Formula & Symmetry & Case & Theory & Remark & Result \\
\hline
Sr2NbIrO6 & No. 225 & - & SevenNet-l3i5 (machine-learned potential) & - & enthalpy of formation -2.28 eV per atom \\
Mg2SnSiN4 & I-42m & +0.5% uniaxial strain along [001] & DFT-LDA & - & theoretical E$_{gap}$ 1.40 eV \\
TiPd$_2$ & I4/mmm & at 15 GPa & WC & - & N(E) within ~0.2 eV of E$_F$ 0.656 states/eV per atom; Fermi-surface average of v$_F$ 3.447 10⁵ m/s \\
Ag$_3$Te$_6$BrCl$_2$ & P1 & - & PET-OMat-S (machine-learned potential) & - & cell volume per atom 30.5 Å^3/atom \\
bismuth orthotantalate & P2/c & on the lattice of InTaO4 & SevenNet-l3i5+D3(BJ) (machine-learned potential) & - & Voigt–Reuss–Hill shear modulus 44.84 GPa; E$_{Hill}$ 120.0 GPa; Poisson's ratio ν$_H$ in the Hill approximation 0.338; longitudinal sound speed in the polycrystalline material 4.239 km s⁻¹; transverse sound velocity v$_t$ of the polycrystalline aggregate 2.097 km s⁻¹; Debye temperature from elastic constants 303.4 K \\
Mg$_3$Y$_3$PtAuAl & P-6 & - & DFT (PBEsol) & - & reflectance R at λ = 589 nm 62.40 %; RI at 589 nm 2.200; Im(ñ) at 589 nm 3.628; RI at 193 nm 1.056; Im(ñ) at 193 nm 1.944 \\
Sr$_4$PbTe$_5$ & I4/mmm & - & DFT (PBEsol) & doubtful & direction-averaged hole mass m$_h$ (harmonic mean) 0.211 m0 \\
Au$_6$Sn$_5$ & C2/c & +0.75% biaxial strain in the (001) plane & DFT (PBEsol) & doubtful: the k-mesh, or the interpolation on it, may be too coarse & N(E) within ~0.4 eV of E$_F$ 0.380 states/eV per atom \\
MnFePtNi & P4mm & at 6 GPa & rSCAN & not the ground state & magnetic moment 2.02 μ_B/atom \\
RhCu$_4$Ag$_4$ & I4/mmm & - & SOGGA11 & doubtful: it includes the strain energy of another functional's geometry & enthalpy of formation 0.16 eV per atom \\
NiCo$_4$Pd & P3m1 & on the lattice of PtCo4Pd & DFT (PBEsol) & doubtful & MAE (positive for easy axis) 0.077 meV atom⁻¹; K$_{MCA}$ (> 0 for an easy axis) 1.013 MJ/m³ \\
ZrZnPbAl & Pmmm & -2.4% biaxial strain in the (001) plane, other dimensions held & GAM & - & N(E) within ~0.2 eV of E$_F$ 0.426 states/eV per atom; total energy per atom referenced to zero strain 16.08 meV atom⁻¹; avg. in-plane stress (+ = tension) -5.362 GPa \\
TaCu2In & P4/mmm & - & PET-OMat-S (machine-learned potential) & - & lowest ω$_{opt}$(Γ) (< 0 if imaginary) 85.98 cm-1 \\
ordered Sc$_{0.6}$In$_{0.4}$N & Immm & - & SevenNet-0 (machine-learned potential) & - & cell volume per atom 12.1 Å^3/atom \\
Hf$_4$Pd$_2$AgAu$_5$ & I4mm & I4mm order with 50% unlike pairs & DFT (r2SCAN) & - & N(E) within ~0.4 eV of E$_F$ 0.292 states/eV per atom; energy measured from that of the I4mm ordering with an unlike-pair fraction of 40% -3.307 meV atom⁻¹ \\
C$_2$H$_7$ClN$_4$O$_5$ & P2$_1$/c & - & HSE06+D3(BJ) & - & theoretical E$_{gap}$ 6.71 eV \\
PbBi$_2$O$_4$ & C2/m & - & DFT (PBEsol) & - & lowest ω$_{opt}$(Γ) (< 0 if imaginary) -42.87 cm-1 \\
Zr$_2$Nb$_3$CrN$_6$ & P3m1 & spins ferromagnetic & DFT-LDA & - & N(E) within ~0.4 eV of E$_F$ 0.418 states/eV per atom; DOS spin polarization near E$_F$ -3.73 %; largest on-site spin moment 1.920 Bohr magnetons \\
NiCu & Pm-3m & - & LDA (VWN) & - & N(E) within ~0.2 eV of E$_F$ 1.805 states/eV per atom; Fermi-surface average of v$_F$ 1.726 10⁵ m/s; DOS spin polarization near E$_F$ -21.61 %; largest on-site spin moment 0.103 Bohr magnetons \\
CsKTeSe & P3m1 & +2.4% uniaxial strain along [11-20], other dimensions held & DFT (r2SCAN) & - & theoretical E$_{gap}$ 0.93 eV \\
NaRhSe2 & R-3m & - & DFT-LDA & - & theoretical minimum direct energy gap 0.658 eV \\
ordered Hf$_{0.25}$Zr$_{0.75}$O$_2$ & P1 & +0.75% biaxial strain in the (001) plane & DFT (PBEsol) & - & cell volume per atom 11.3 Å^3/atom \\
SrAuS2 & No. 166 & - & MACE-MPA-0 (machine-learned potential) & without LO-TO splitting & highest Γ-point phonon frequency 326 cm-1 \\
Co5Si6 & Immm & - & PET-OMat-S (machine-learned potential) & - & cell volume per atom 11.3 Å^3/atom \\